Simulation summary

Crystal & Space group & System & Method & Remark & Result & measured \\
\hline
TiRhCuGa & F-43m, No. 216 & constrained to the TiRhCuSn lattice & DFT-r2SCAN & without LO-TO splitting & maximum zone-center phonon frequency (no LO-TO splitting) 194 1/cm & - \\
Rb3NbSeTe3 & R3m, No. 160 & - & GW (G0W0 from r²SCAN) & - & computed energy band gap 2.65 eV & - \\
Cs2MgI4 & I4/mmm, No. 139 & - & DFT-r2SCAN & - & average electronic part of the relative permittivity 3.168; direction-averaged n(0) 1.780; signed birefringence (nε − nω) -0.030 & - \\
GeVAsO6 & P312, No. 149 & - & BLYP & - & computed energy band gap 0.00 eV & - \\
zinc-blende CdSe & - & -3% (110) biaxial strain, out-of-plane dimension fixed & r²SCAN-L & - & computed Eg (direct) 0.917 eV & unstrained CdSe (sphalerite, F-43m): band gap = 1.7 eV (300 K, direct) \\
MgSn2Se3 & P-3m1, No. 164 & - & DFT-PBEsol & - & formation enthalpy -0.67 eV/atom & - \\
2H-AuAlO2 & P63/mmc & - & DFT-r2SCAN & - & volume 11.1 Å3/atom & - \\
InGa3AlAs2Sb3 & Cm, No. 8 & - & DFT-HSE06 & - & a-axis length 14.11 angstrom; cell length b 4.265 angstrom; c 10.48 angstrom; density 5.233 g/cm³; mean nearest-neighbor separation 2.566 angstrom; lattice angle β of the conventional cell 119.3 ° & - \\